Computed values

compound & space group & method & formation energy [eV/atom] \\
\hline
Y$_{5}$Fe$_{5}$In & No. 63 & DFT (PBE) & -0.06 \\